Simulation summary

In the lab, CdSb (Pbca) shows a formation enthalpy of -14.4 kJ/mol, or -0.0746 eV/atom (298 K). When orthorhombic cadmium antimonide (Pbca, orthorhombic) is calculated with PBE, the formation energy is -0.04 eV per atom.
When hexagonal C1 Ge2 Sn1 (P-6m2, hexagonal) is calculated with r2SCAN, the formation energy is 0.46 eV per atom.
When monoclinic Pt1 S1 Se1 (Cm, monoclinic) (Cm configuration) is calculated with r2SCAN (remark: doubtful: it includes the strain energy of another functional's geometry), the formation energy is -0.42 eV per atom.
We ran LDA on tetragonal O6 Pb2 Sn1 Zr1 (P4mm, tetragonal) (remark: doubtful: it includes the strain energy of another functional's geometry) and found that its formation energy is -2.25 eV per atom.
When monoclinic H12 O4 P6 Pd1 (C2/m, monoclinic) is calculated with rev-vdW-DF2, the formation energy is -0.44 eV per atom.
We ran PBEsol on tetragonal tantalum tetratelluride (P4/mcc, tetragonal) and found that its formation energy is -0.26 eV per atom.
When orthorhombic O6 Pb1 Sr1 Zr2 (Pmm2, orthorhombic) is calculated with WC (remark: doubtful: it includes the strain energy of another functional's geometry), the formation energy is -2.95 eV per atom.
When rhombohedral Li2 Nb1 O6 Ta1 (R-3, rhombohedral) is calculated with SCAN (remark: doubtful: it includes the strain energy of another functional's geometry), the formation energy is -2.91 eV per atom.